{"formula": "UHSBr", "sg": "R3m", "xc": "r²SCAN+rVV10", "ΔE_hull [meV per atom]": 95, "cohesion energy [eV per atom]": 4.56, "calculated density [g/cm3]": 6.94, "ΔHf (incl. SOC) [eV per atom]": -1.345}